iron tetraboride (FeB4) (space group P63/mmc, hexagonal), (10-10) surface plane, 4.9 Å film by PET-OMat-S (machine-learned potential) → surface energy 1.9 J/m2